First-principles data

1. tetragonal pentamolybdenum trisilicide [I4/mcm, tetragonal]: RPBE (remark: not checked against measurements) ħ²ω_p² (Drude, E ∥ a) 11.1 eV², (ħω_p,c)² 9.46 eV²
2. L10 PtZn [P4/mmm]: r²SCAN + SOC (remark: not checked against measurements) ħ²ω_p² (Drude, E ∥ a) 43.2 eV², (ħω_p,c)² 71.6 eV²
3. YNi4B [P6/mmm, hexagonal]: r2SCAN (remark: not checked against measurements) ħ²ω_p² (Drude, E ∥ a) 8.00 eV², (ħω_p,c)² 23.8 eV²
4. 211 MAX phase vanadium aluminium carbide: PBEsol (remark: not checked against measurements) ħ²ω_p² (Drude, E ∥ a) 21.2 eV², (ħω_p,c)² 5.40 eV²
5. ScOs2 [P6_3/mmc, hexagonal]: PBEsol (remark: not checked against measurements) ħ²ω_p² (Drude, E ∥ a) 10.4 eV², (ħω_p,c)² 30.9 eV²
6. 9R elemental lithium: RPBE (remark: not checked against measurements) ħ²ω_p² (Drude, E ∥ a) 41.1 eV², (ħω_p,c)² 43.2 eV²
7. CaAg2Ge2 [I4/mmm, tetragonal]: RPBE (remark: not checked against measurements) ħ²ω_p² (Drude, E ∥ a) 21.3 eV², (ħω_p,c)² 39.1 eV²
8. D022 TaPd3: RPBE (remark: not checked against measurements) ħ²ω_p² (Drude, E ∥ a) 20.9 eV², (ħω_p,c)² 14.5 eV²
9. CaCu5-type LaCu5 [P6/mmm]: RPBE (remark: not checked against measurements) ħ²ω_p² (Drude, E ∥ a) 15.2 eV², (ħω_p,c)² 41.8 eV²
10. D022 NbPd3 [I4/mmm, tetragonal]: PBEsol (remark: not checked against measurements) ħ²ω_p² (Drude, E ∥ a) 23.1 eV², (ħω_p,c)² 13.6 eV²
11. B19 MoRh: PBEsol (remark: not checked against measurements; the lattice has imaginary phonons at 295 K in one or more functionals) ħ²ω_p² (Drude, E ∥ a) 46.3 eV², squared Drude plasma frequency (ħω_p)² along b 57.9 eV², (ħω_p,c)² 41.8 eV²
12. Ca2Pd3Ge [R-3m, rhombohedral]: RPBE (remark: not checked against measurements) ħ²ω_p² (Drude, E ∥ a) 11.1 eV², (ħω_p,c)² 26.2 eV²
13. CsCl-type MgAg: PBEsol (remark: not checked against measurements) (ħω_p)² 72.5 eV²
14. V2GaC [P6_3/mmc, hexagonal]: r2SCAN (remark: not checked against measurements) ħ²ω_p² (Drude, E ∥ a) 20.0 eV², (ħω_p,c)² 8.08 eV²
15. B32 LiZn: RPBE (remark: not checked against measurements) (ħω_p)² 56.6 eV²
16. scandium digermanide [Cmcm, orthorhombic]: RPBE (remark: not checked against measurements) ħ²ω_p² (Drude, E ∥ a) 27.8 eV², squared Drude plasma frequency (ħω_p)² along b 19.1 eV², (ħω_p,c)² 40.2 eV²
17. Ti2InC [P6_3/mmc, hexagonal]: PBEsol (remark: not checked against measurements) ħ²ω_p² (Drude, E ∥ a) 17.2 eV², (ħω_p,c)² 3.38 eV²
18. CrB-type calcium monosilicide: RPBE (remark: not checked against measurements) ħ²ω_p² (Drude, E ∥ a) 8.18 eV², squared Drude plasma frequency (ħω_p)² along b 4.30 eV², (ħω_p,c)² 12.0 eV²
19. Al6Re [Cmcm, orthorhombic]: r2SCAN (remark: not checked against measurements) ħ²ω_p² (Drude, E ∥ a) 5.87 eV², squared Drude plasma frequency (ħω_p)² along b 12.4 eV², (ħω_p,c)² 13.0 eV²
20. D022 TaNi3 [I4/mmm]: r²SCAN + SOC (remark: not checked against measurements) ħ²ω_p² (Drude, E ∥ a) 20.0 eV², (ħω_p,c)² 15.8 eV²
21. YRu2Si2 [I4/mmm, tetragonal]: r2SCAN (remark: not checked against measurements) ħ²ω_p² (Drude, E ∥ a) 17.8 eV², (ħω_p,c)² 30.2 eV²
22. FeSi-type PtAl: RPBE (remark: not checked against measurements) (ħω_p)² 8.45 eV²
23. CaPd2P2 [I4/mmm, tetragonal]: PBEsol (remark: not checked against measurements) ħ²ω_p² (Drude, E ∥ a) 20.0 eV², (ħω_p,c)² 37.5 eV²
24. B2 PdAl: RPBE (remark: not checked against measurements) (ħω_p)² 63.2 eV²
25. WC-type molybdenum monophosphide: r2SCAN (remark: not checked against measurements) ħ²ω_p² (Drude, E ∥ a) 27.0 eV², (ħω_p,c)² 37.1 eV²
26. dizirconium silicide [I4/mcm, tetragonal]: r²SCAN + SOC (remark: not checked against measurements) ħ²ω_p² (Drude, E ∥ a) 7.78 eV², (ħω_p,c)² 22.0 eV²
27. NbS [P-6m2]: PBEsol (remark: not checked against measurements) ħ²ω_p² (Drude, E ∥ a) 31.7 eV², (ħω_p,c)² 53.6 eV²
28. fluorite-type PtGa2 [Fm-3m]: PBEsol (remark: not checked against measurements) (ħω_p)² 68.2 eV²
29. LuGa3 [Pm-3m, cubic]: RPBE (remark: not checked against measurements) (ħω_p)² 51.2 eV²
30. Pd5AgP [P4/mmm, tetragonal]: PBEsol (remark: not checked against measurements) ħ²ω_p² (Drude, E ∥ a) 27.0 eV², (ħω_p,c)² 21.7 eV²
31. Cu3Au-type PtCu3: RPBE (remark: not checked against measurements) (ħω_p)² 40.9 eV²
32. ZrIr [Cmcm, orthorhombic]: r2SCAN (remark: not checked against measurements) ħ²ω_p² (Drude, E ∥ a) 34.2 eV², squared Drude plasma frequency (ħω_p)² along b 5.80 eV², (ħω_p,c)² 14.6 eV²